Calculated properties

r²SCAN gives NbCo$_4$Ag intermetallic [F$\bar{4}$3m] an interband imaginary permittivity ε″ at 0.5 eV of 94, an interband imaginary permittivity ε″ at 0.75 eV of 51, an interband imaginary permittivity ε″ at 1 eV of 45, an interband imaginary permittivity ε″ at 1.25 eV of 44, an interband imaginary permittivity ε″ at 1.5 eV of 35 and an interband imaginary permittivity ε″ at 2 eV of 25.
r²SCAN gives Ag3Au4Ga4 [P-1] an interband imaginary permittivity ε″ at 0.5 eV of 106, an interband imaginary permittivity ε″ at 0.75 eV of 79, an interband imaginary permittivity ε″ at 1 eV of 65, an interband imaginary permittivity ε″ at 1.25 eV of 42, an interband imaginary permittivity ε″ at 1.5 eV of 29 and an interband imaginary permittivity ε″ at 2 eV of 18.
r²SCAN predicts that Nb2PtSn [P4/mmm] has an interband imaginary permittivity ε″ at 0.5 eV of 89, an interband imaginary permittivity ε″ at 0.75 eV of 60, an interband imaginary permittivity ε″ at 1 eV of 35, an interband imaginary permittivity ε″ at 1.25 eV of 33, an interband imaginary permittivity ε″ at 1.5 eV of 26 and an interband imaginary permittivity ε″ at 2 eV of 19.
r²SCAN gives SrY3Co [Pm-3m] an interband imaginary permittivity ε″ at 3 eV of 10 and an interband imaginary permittivity ε″ at 5 eV of 3.6.
r²SCAN gives TaNiIr intermetallic [C2/m] an interband imaginary permittivity ε″ at 0.5 eV of 68, an interband imaginary permittivity ε″ at 0.75 eV of 54, an interband imaginary permittivity ε″ at 1 eV of 37, an interband imaginary permittivity ε″ at 1.25 eV of 30, an interband imaginary permittivity ε″ at 1.5 eV of 30 and an interband imaginary permittivity ε″ at 2 eV of 23.
r²SCAN predicts that Ca$_4$MgIn$_3$ intermetallic [R$\bar{3}$m] has an interband imaginary permittivity ε″ at 0.5 eV of 84, an interband imaginary permittivity ε″ at 0.75 eV of 21, an interband imaginary permittivity ε″ at 1 eV of 9.9, an interband imaginary permittivity ε″ at 1.25 eV of 14, an interband imaginary permittivity ε″ at 1.5 eV of 18 and an interband imaginary permittivity ε″ at 2 eV of 13.
r²SCAN gives Hf$_3$AlB$_4$ (hafnium aluminum boride) [Pmmm] an interband imaginary permittivity ε″ at 3 eV of 15 and an interband imaginary permittivity ε″ at 5 eV of 9.6.
r²SCAN predicts that Ca$_2$PdPt$_3$As$_4$ (calcium palladium platinum arsenide) [P$\bar{4}$m2] has an interband imaginary permittivity ε″ at 0.5 eV of 59, an interband imaginary permittivity ε″ at 0.75 eV of 39, an interband imaginary permittivity ε″ at 1 eV of 31, an interband imaginary permittivity ε″ at 1.25 eV of 28, an interband imaginary permittivity ε″ at 1.5 eV of 26 and an interband imaginary permittivity ε″ at 2 eV of 9.1.
r²SCAN predicts that YMg$_4$Pd intermetallic [Pmma] has an interband imaginary permittivity ε″ at 0.5 eV of 82, an interband imaginary permittivity ε″ at 0.75 eV of 57, an interband imaginary permittivity ε″ at 1 eV of 37, an interband imaginary permittivity ε″ at 1.25 eV of 30, an interband imaginary permittivity ε″ at 1.5 eV of 26 and an interband imaginary permittivity ε″ at 2 eV of 18.
r²SCAN predicts that ordered Sr$_{0.5}$Ca$_{0.5}$Ag [Amm2] has an interband imaginary permittivity ε″ at 3 eV of 3.1 and an interband imaginary permittivity ε″ at 5 eV of 2.6.
r²SCAN predicts that BiInTaO$_6$ (bismuth indium tantalum oxide) [P4$_2$nm] has an interband imaginary permittivity ε″ at 3 eV of 1.2 and an interband imaginary permittivity ε″ at 5 eV of 1.4.
r²SCAN gives YCo3ZnB [P6/mmm] an interband imaginary permittivity ε″ at 3 eV of 11 and an interband imaginary permittivity ε″ at 5 eV of 7.9.
r2SCAN+rVV10 gives ordered Ba$_{0.5}$Sr$_{0.5}$As [Cm] an interband imaginary permittivity ε″ at 0.5 eV of 0.74, an interband imaginary permittivity ε″ at 0.75 eV of 1.2, an interband imaginary permittivity ε″ at 1 eV of 1.7, an interband imaginary permittivity ε″ at 1.25 eV of 4.6, an interband imaginary permittivity ε″ at 1.5 eV of 5.5 and an interband imaginary permittivity ε″ at 2 eV of 5.5.
r²SCAN gives CuAgIn$_4$ intermetallic [I4/mcm] an interband imaginary permittivity ε″ at 3 eV of 7.9 and an interband imaginary permittivity ε″ at 5 eV of 2.5.
r²SCAN predicts that ScHf$_4$Ru$_5$ intermetallic [P4/mmm] has an interband imaginary permittivity ε″ at 3 eV of 17 and an interband imaginary permittivity ε″ at 5 eV of 14.
r2SCAN+rVV10 gives ordered Hf$_{0.5}$Zr$_{0.5}$Bi$_2$ [P2/m] an interband imaginary permittivity ε″ at 3 eV of 18 and an interband imaginary permittivity ε″ at 5 eV of 8.5.
r²SCAN predicts that CoLaPO [P4/nmm] has an interband imaginary permittivity ε″ at 0.5 eV of 0.90, an interband imaginary permittivity ε″ at 0.75 eV of 0.82, an interband imaginary permittivity ε″ at 1 eV of 3.9, an interband imaginary permittivity ε″ at 1.25 eV of 6.6, an interband imaginary permittivity ε″ at 1.5 eV of 9.1 and an interband imaginary permittivity ε″ at 2 eV of 8.6.
r²SCAN predicts that Ti$_3$MnRh$_2$Al$_3$ intermetallic [P$\bar{6}$2m] has an interband imaginary permittivity ε″ at 3 eV of 20 and an interband imaginary permittivity ε″ at 5 eV of 9.6.
r²SCAN gives LaCu$_2$P$_2$ (lanthanum copper phosphide) [P$\bar{3}$m1] an interband imaginary permittivity ε″ at 0.5 eV of 19, an interband imaginary permittivity ε″ at 0.75 eV of 8.8, an interband imaginary permittivity ε″ at 1 eV of 11, an interband imaginary permittivity ε″ at 1.25 eV of 11, an interband imaginary permittivity ε″ at 1.5 eV of 9.8 and an interband imaginary permittivity ε″ at 2 eV of 8.1.
r²SCAN gives Sc$_2$PdSi$_3$ (scandium palladium silicide) [P6/mmm] an interband imaginary permittivity ε″ at 3 eV of 15 and an interband imaginary permittivity ε″ at 5 eV of 9.0.
r²SCAN predicts that HfPd$_5$Sn intermetallic [P4/mmm] has an interband imaginary permittivity ε″ at 0.5 eV of 4.1, an interband imaginary permittivity ε″ at 0.75 eV of 21, an interband imaginary permittivity ε″ at 1 eV of 28, an interband imaginary permittivity ε″ at 1.25 eV of 22, an interband imaginary permittivity ε″ at 1.5 eV of 28 and an interband imaginary permittivity ε″ at 2 eV of 41.
r²SCAN predicts that BaLaAu$_3$ intermetallic [Cmcm] has an interband imaginary permittivity ε″ at 0.5 eV of 49, an interband imaginary permittivity ε″ at 0.75 eV of 34, an interband imaginary permittivity ε″ at 1 eV of 31, an interband imaginary permittivity ε″ at 1.25 eV of 25, an interband imaginary permittivity ε″ at 1.5 eV of 19 and an interband imaginary permittivity ε″ at 2 eV of 11.
r²SCAN predicts that Mg$_7$In$_4$Sn intermetallic [P$\bar{3}$m1] has an interband imaginary permittivity ε″ at 3 eV of 6.5 and an interband imaginary permittivity ε″ at 5 eV of 1.5.
r²SCAN gives ZrTa2Ru [Immm] an interband imaginary permittivity ε″ at 3 eV of 20 and an interband imaginary permittivity ε″ at 5 eV of 14.
r²SCAN gives HfTiSnC (hafnium titanium tin carbide) [P$\bar{6}$m2] an interband imaginary permittivity ε″ at 3 eV of 14 and an interband imaginary permittivity ε″ at 5 eV of 12.
r²SCAN predicts that ScZnGa$_2$ intermetallic [P4/mmm] has an interband imaginary permittivity ε″ at 0.5 eV of 19, an interband imaginary permittivity ε″ at 0.75 eV of 19, an interband imaginary permittivity ε″ at 1 eV of 19, an interband imaginary permittivity ε″ at 1.25 eV of 20, an interband imaginary permittivity ε″ at 1.5 eV of 27 and an interband imaginary permittivity ε″ at 2 eV of 39.
r²SCAN predicts that Tm5S7 [C2/m] has an interband imaginary permittivity ε″ at 0.5 eV of 1.4, an interband imaginary permittivity ε″ at 0.75 eV of 3.7, an interband imaginary permittivity ε″ at 1 eV of 4.3, an interband imaginary permittivity ε″ at 1.25 eV of 3.2, an interband imaginary permittivity ε″ at 1.5 eV of 3.0 and an interband imaginary permittivity ε″ at 2 eV of 1.4.
r²SCAN predicts that κ-Mo$_4$Zr$_9$P has an interband imaginary permittivity ε″ at 0.5 eV of 87, an interband imaginary permittivity ε″ at 0.75 eV of 62, an interband imaginary permittivity ε″ at 1 eV of 46, an interband imaginary permittivity ε″ at 1.25 eV of 37, an interband imaginary permittivity ε″ at 1.5 eV of 37 and an interband imaginary permittivity ε″ at 2 eV of 28.
r²SCAN gives ZrCuGa intermetallic [P6$_3$/mmc] an interband imaginary permittivity ε″ at 0.5 eV of 18, an interband imaginary permittivity ε″ at 0.75 eV of 12, an interband imaginary permittivity ε″ at 1 eV of 18, an interband imaginary permittivity ε″ at 1.25 eV of 16, an interband imaginary permittivity ε″ at 1.5 eV of 18 and an interband imaginary permittivity ε″ at 2 eV of 13.
r²SCAN gives CaLaCuGe$_3$ (calcium lanthanum copper germanide) [Fmmm] an interband imaginary permittivity ε″ at 0.5 eV of 12, an interband imaginary permittivity ε″ at 0.75 eV of 18, an interband imaginary permittivity ε″ at 1 eV of 16, an interband imaginary permittivity ε″ at 1.25 eV of 16, an interband imaginary permittivity ε″ at 1.5 eV of 18 and an interband imaginary permittivity ε″ at 2 eV of 18.
r²SCAN gives SrCu$_3$ intermetallic [Pmmn] an interband imaginary permittivity ε″ at 3 eV of 6.2 and an interband imaginary permittivity ε″ at 5 eV of 3.4.
r²SCAN gives Tb$_3$Ag$_3$Ga$_8$ intermetallic [Immm] an interband imaginary permittivity ε″ at 3 eV of 21 and an interband imaginary permittivity ε″ at 5 eV of 6.5.